DFT results

formula	space group	theory	remark	highest Γ-point phonon frequency [cm^-1]
Cu3In2	P-3m1	MACE-MPA-0 (machine-learned potential)	without LO-TO splitting	178
NbRh7	Fm-3m	GFN1-xTB (tight binding)	without LO-TO splitting	220